cubic LiLuNiPb (F-43m, No. 216) (+1.5% biaxial strain in the (001) plane, other dimensions held) was studied in MS-B86bl (remark: doubtful: the gap is so narrow that the bands may be inverted), where its hole effective mass m_h* harmonically averaged over directions equals 0.211 m₀.
Within rVV10, monoclinic C6H6IP (P21/m, No. 11) is found to have a hole effective mass m_h* harmonically averaged over directions of 2.693 m₀.